compound & system & functional & result \\
\hline
an isolated pair of neutral Sr and Cs atoms & lowest electronic state found, positive if the Cs end is positive & scalar-relativistic r2SCAN & net electric dipole at a pair distance of 2.4 Å 2.55 D; net electric dipole at a pair distance of 2.6 Å 3.92 D; net electric dipole at a pair distance of 2.8 Å 4.85 D; net electric dipole at a pair distance of 3 Å 5.37 D; net electric dipole at a pair distance of 3.25 Å 5.75 D; net electric dipole at a pair distance of 3.5 Å 6.06 D \\
gaseous SiCl3(hfac) & hfac: hexafluoroacetylacetonato & PBE0-D3(BJ) & permanent dipole moment 0.97 D; E(HOMO) -8.72 eV; theoretical HOMO–LUMO gap 5.58 eV; ZPE 192.7 kJ/mol; standard molar entropy S°_m(298 K) 575 J/(mol K); calculated harmonic wavenumber of the strongest IR absorption band 1244 1/cm \\
gaseous ZrPh(OMe)3 & - & PBE0-D3(BJ) & permanent dipole moment 2.18 D; E(HOMO) -6.85 eV; theoretical HOMO–LUMO gap 6.21 eV; ZPE 561.6 kJ/mol; standard molar entropy S°_m(298 K) 585 J/(mol K); calculated harmonic wavenumber of the strongest IR absorption band 1208 1/cm \\
gaseous Al(CF3)Cl & name: chloro(trifluoromethyl)aluminium & ωB97M-V without VV10//ωB97X-D3(BJ) & total dipole moment 2.49 D \\